GW (G0W0 from r²SCAN) gives S replacing Se (S(Se)) (next to 1 Cu and 2 In) in tetragonal CuIn4AlSe8 (P-42m) (1 out of 16) a calculated widest gap near the Fermi level of 0.839 eV and a calculated gap between filled and empty levels of 0.839 eV. DFT (LDA) predicts that Cd substituting for Zn in ZnTiF6 (R-3) (1 in 4) has a calculated widest gap near the Fermi level of 4.218 eV and a calculated gap between filled and empty levels of 4.218 eV. hybrid DFT (HSE06) predicts that rhombohedral Ca4Sn3GeN8 (R-3m) has a calculated widest gap near the Fermi level of 2.552 eV and a calculated gap between filled and empty levels of 2.552 eV. hybrid DFT (HSE06) predicts that Zn substituting for In (site 2 of 3) in In3Ga5N8 (Cm) (1 in 6) has a calculated widest gap near the Fermi level of 1.831 eV and a calculated gap between filled and empty levels of 0.000 eV. hybrid DFT (HSE06) predicts that SnGe11 (P-4m2) has a calculated widest gap near the Fermi level of 0.460 eV and a calculated gap between filled and empty levels of 0.460 eV. HSE12s gives Ga2AlPSb2 (P1) a calculated widest gap near the Fermi level of 0.932 eV and a calculated gap between filled and empty levels of 0.932 eV. HSEsol gives Fe substituting for Zn (site 1 of 2) in Cd2Zn3Se5 (Cm) (1 in 9) a calculated widest gap near the Fermi level of 1.733 eV, a calculated gap between filled and empty levels of 1.733 eV, a net spin moment of the cell of 4 μB and a largest spin moment on one atom of 3.548 μB. hybrid DFT (HSE06) gives S replacing O (S(O)) (site 3 of 3) in monoclinic CsNbP2O8 (C2/m) (1 out of 24) a calculated widest gap near the Fermi level of 3.255 eV and a calculated gap between filled and empty levels of 3.255 eV. hybrid DFT (HSE06) gives a neutral S vacancy (site 2 of 3) in TiSn3S7Se (R3m) (24-atom cell) a calculated widest gap near the Fermi level of 0.549 eV and a calculated gap between filled and empty levels of 0.549 eV. hybrid DFT (HSE06) predicts that Lu replacing Sc (Lu(Sc)) in monoclinic YScIn2N4 (C2/m) (1 out of 4) has a calculated widest gap near the Fermi level of 2.164 eV and a calculated gap between filled and empty levels of 2.164 eV. MS2 gives wolframite InNbO4 a calculated widest gap near the Fermi level of 3.507 eV and a calculated gap between filled and empty levels of 3.507 eV. LC-ωPBE predicts that monoclinic Cs2Cd2OSe2 (C2/m) has a calculated widest gap near the Fermi level of 7.189 eV and a calculated gap between filled and empty levels of 7.189 eV.